| Formula | Symmetry | Functional | Enthalpy of formation [eV atom⁻¹] |
|---|---|---|---|
| orthorhombic Li2SrAsH | No. 63 | PBEsol | -0.8 |